First-principles data

r²SCAN run on YIrAl4Ge2 (R-3m) finished: Im ε_inter at ħω = 0.5 eV = 12, Im ε_inter at ħω = 0.75 eV = 16, Im ε_inter at ħω = 1 eV = 15, Im ε_inter at ħω = 1.25 eV = 12, Im ε_inter at ħω = 1.5 eV = 14, Im ε_inter at ħω = 2 eV = 30
HSE06 run on chalcopyrite-ordered GaSb0.5As0.5 finished: computed band gap = 1.07 eV; vs lab value: GaSb0.5As0.5 (alloy, F-43m): band gap = 0.81 eV